formula, system, theory, remark, length of the new Ge-Cl bond in the product (shorter of two) [Å], length of the new Ge-Cl bond in the product (longer of two) [Å]
"Si0.5Ge0.5(100)-(2×1), with one Cl on each dimer atom", "etch step (*Ge)(*Si)GeCl2 + Cl2(g) → (*Si)GeCl3 + *GeCl (Cl2 breaking the Ge-Ge back bond; once the site has reacted with 1 Cl2), at the Ge that starts bonded to Cl at 2.18, Cl at 2.27, Si at 2.44 and Ge at 2.52 Å, whose 2.52 Å bond breaks, 1.22 nm² cell", r2SCAN+rVV10, includes the strain of a crowded layer; one random arrangement of the alloy, 2.18, 2.24